Rh2CuAl (space group Fm-3m) / PBEsol / near-Fermi-level density of states (DOS, window half-width ≈ 0.2 eV): 0.987 states/eV per atom / average electron speed at the Fermi level: 3.462 10⁵ m/s
Ba2TaSnO6 (space group P4/mmm) / HSE03 / near-Fermi-level density of states (DOS, window half-width ≈ 0.2 eV): 0.082 states/eV per atom
CdSe (space group Fm-3m) / r2SCAN (remark: doubtful: the average over energy may be far from the value at the Fermi level itself, and can even change the other way) / near-Fermi-level density of states (DOS, window half-width ≈ 0.2 eV): 0.174 states/eV per atom / average electron speed at the Fermi level: 3.138 10⁵ m/s
Ti4MoIr3 (space group I4/mmm) / HISS / near-Fermi-level density of states (DOS, window half-width ≈ 0.2 eV): 0.403 states/eV per atom
BaMnN3 (space group Cmcm) / r2SCAN+rVV10 (remark: doubtful: the average over energy may be far from the value at the Fermi level itself, and can even change the other way) / near-Fermi-level density of states (DOS, window half-width ≈ 0.2 eV): 0.428 states/eV per atom
AlScZr2 (space group P4mm) / MS0 / near-Fermi-level density of states (DOS, window half-width ≈ 0.2 eV): 0.856 states/eV per atom / average electron speed at the Fermi level: 2.965 10⁵ m/s
W3Se4Te2 (space group P-3m1) / vdW-DF2 / near-Fermi-level density of states (DOS, window half-width ≈ 0.2 eV): 0.524 states/eV per atom
CaPdCu4 (space group F-43m) / rSCAN / near-Fermi-level density of states (DOS, window half-width ≈ 0.2 eV): 0.251 states/eV per atom
B2 WMo / TPSS / near-Fermi-level density of states (DOS, window half-width ≈ 0.2 eV): 0.512 states/eV per atom / average electron speed at the Fermi level: 6.311 10⁵ m/s
GeTi2SiSb2 (space group P-4m2) / PBEsol / near-Fermi-level density of states (DOS, window half-width ≈ 0.2 eV): 0.447 states/eV per atom / shear modulus (VRH average): 94.83 GPa / aggregate Young's modulus Y (VRH): 223.6 GPa / second-order elastic constant C11: 216.1 GPa / second-order elastic constant C12: 77.20 GPa / second-order elastic constant C13: 56.61 GPa
delafossite PdCoO2, shear strain of +2.4% between the [11-20] and [1-100] directions / HSE06 / near-Fermi-level density of states (DOS, window half-width ≈ 0.2 eV): 0.078 states/eV per atom
Ge2Se3 (space group R-3) / LDA / near-Fermi-level density of states (DOS, window half-width ≈ 0.2 eV): 0.502 states/eV per atom
La2FeZnO6 (space group R-3), at 15 GPa / PBEsol+SOC / near-Fermi-level density of states (DOS, window half-width ≈ 0.2 eV): 0.521 states/eV per atom / largest local magnetic moment (spin contribution): 1.654 μB / largest orbital moment magnitude on any atom: 0.056 μB
CaPd2Ga3 (space group P6/mmm) / HSE06 / near-Fermi-level density of states (DOS, window half-width ≈ 0.2 eV): 0.384 states/eV per atom
LaPtBN (space group P4/nmm) / r2SCAN+rVV10 / near-Fermi-level density of states (DOS, window half-width ≈ 0.2 eV): 0.284 states/eV per atom
AlRuPdIn (space group F-43m) / HISS+SOC / near-Fermi-level density of states (DOS, window half-width ≈ 0.2 eV): 0.292 states/eV per atom / average electron speed at the Fermi level: 6.046 10⁵ m/s
VWCN (space group Amm2), on the lattice of NbWCN / HSE06 / near-Fermi-level density of states (DOS, window half-width ≈ 0.2 eV): 0.085 states/eV per atom
YPd2As2 (space group P-3m1) / r2SCAN / near-Fermi-level density of states (DOS, window half-width ≈ 0.2 eV): 0.594 states/eV per atom / direction-averaged ω_p: 4.588 eV / ħω_p,ab: 4.630 eV / c-axis Drude plasma frequency: 4.504 eV / (ρλ)_avg over directions: 13.90 10⁻¹⁶ Ω m² / ab-plane ρ × λ: 13.55 10⁻¹⁶ Ω m²
Ca2Rh3Mg (space group R-3m) / rVV10 / near-Fermi-level density of states (DOS, window half-width ≈ 0.2 eV): 0.830 states/eV per atom
ScHfZr3 (space group Cm), +1.6% biaxial strain in the (001) plane / r2SCAN+rVV10+SOC / near-Fermi-level density of states (DOS, window half-width ≈ 0.2 eV): 1.435 states/eV per atom
Ta2V2CN (space group P3m1), lattice fixed to that of Ta2Nb2CN / WC / near-Fermi-level density of states (DOS, window half-width ≈ 0.2 eV): 0.551 states/eV per atom
Au2Br3Cl (space group Pm), 8 GPa / r2SCAN+D3(BJ) / near-Fermi-level density of states (DOS, window half-width ≈ 0.2 eV): 0.473 states/eV per atom
CrB-type NbB (space group Cmcm), +1.5% shear strain between [001] and [010] / r2SCAN / near-Fermi-level density of states (DOS, window half-width ≈ 0.2 eV): 0.227 states/eV per atom / average electron speed at the Fermi level: 6.184 10⁵ m/s / elastic strain energy: 1.614 meV atom⁻¹ / tangential stress: 3.001 GPa
V4AgAlC2 (space group P-6m2) / HISS / near-Fermi-level density of states (DOS, window half-width ≈ 0.2 eV): 0.438 states/eV per atom
La2GaAl2Ge (space group P-6m2) / LAK / near-Fermi-level density of states (DOS, window half-width ≈ 0.2 eV): 0.381 states/eV per atom
MgLa2Hg3 (space group P4/mmm) / r2SCAN+D3(BJ) / near-Fermi-level density of states (DOS, window half-width ≈ 0.2 eV): 0.707 states/eV per atom
CdZr3N4 (space group I4/mmm) / PBEsol / near-Fermi-level density of states (DOS, window half-width ≈ 0.2 eV): 0.259 states/eV per atom / shear modulus (VRH average): 138.0 GPa / aggregate Young's modulus Y (VRH): 346.7 GPa / second-order elastic constant C11: 474.9 GPa / second-order elastic constant C12: 137.5 GPa / second-order elastic constant C13: 121.6 GPa
Hf2Co (space group I4/mcm) / HSE06 / near-Fermi-level density of states (DOS, window half-width ≈ 0.2 eV): 0.710 states/eV per atom
Ba2Pd (space group I4/mmm), on the lattice of Sr2Pd / LAK / near-Fermi-level density of states (DOS, window half-width ≈ 0.2 eV): 0.760 states/eV per atom / average electron speed at the Fermi level: 3.101 10⁵ m/s
Hf2Mn (space group I4/mmm) / r2SCAN / near-Fermi-level density of states (DOS, window half-width ≈ 0.2 eV): 1.138 states/eV per atom / average electron speed at the Fermi level: 2.791 10⁵ m/s
VCuAl2 (space group P4/mmm) / LDA / near-Fermi-level density of states (DOS, window half-width ≈ 0.2 eV): 0.403 states/eV per atom / average electron speed at the Fermi level: 3.800 10⁵ m/s
CaLuGaSi (space group Amm2) / SCAN / near-Fermi-level density of states (DOS, window half-width ≈ 0.2 eV): 0.630 states/eV per atom